Calculated properties

crystal; space group; theory; remark; excess enthalpy over a mechanical mixture of F-43m NaLiSe and F-43m AgLiSe [meV per atom]
NaAgLi2Se2; P-4m2; HSE06; doubtful: it includes the strain energy of another functional's geometry; 6.358